DFT results

amorphous gallium zinc oxide with an atomic Ga:Zn ratio of 1:1, Ga atom (bonded to 4 O; 3.83 Å from the defect) at an O vacancy (charge 0; the missing O was bonded to 2 Ga and 2 Zn; nearest metals Ga at 1.2 Å, Ga at 1.6 Å, Zn at 2.4 Å, Zn at 2.4 Å and Zn at 3.4 Å) by DFT-r2SCAN (remark: such values missed their lab check; a learned potential made the glass) -> ⁷¹Ga quadrupolar coupling constant C_Q 25.9 MHz, electric-field-gradient (EFG) asymmetry η 0.62
otherwise H-covered Si(110), band of the rock of GeH3 bonded to Ge (2 modes per cell) at the reacting site after the step Ge2H6(g) → GeH3* + GeH3* (at two bonded surface atoms (bare Si and bare Ge)), 1.3 nm² cell by r2SCAN+rVV10 (remark: not checked against measurements; the product may have lower forms) -> infrared intensity per cell for polarization perpendicular to the surface 0.8 km/mol